Q: What does PBEsol give for InBPSb (P3m1, trigonal)?
A: The lowest optical-branch frequency at the BZ center (negative for an imaginary mode) is 54.17 cm-1.

Q: What does EAM (force field) give for Pt2Cu3Al5 (P4/mmm) (remark: doubtful: it relaxed to a cell whose proportions differ from the given one's by over 8%)?
A: The lowest optical-branch frequency at the BZ center (negative for an imaginary mode) is 46.54 cm-1.

Task: estimate the r2SCAN+D3(BJ) result for C6H14N4O4Te2 (P-1, triclinic) (under 0.5 GPa).
Answer: lowest optical-branch frequency at the BZ center (negative for an imaginary mode) 41.26 cm-1

Task: estimate the PBEsol result for TaMnCoAl intermetallic (F-43m, cubic).
Answer: lowest optical-branch frequency at the BZ center (negative for an imaginary mode) 205.0 cm-1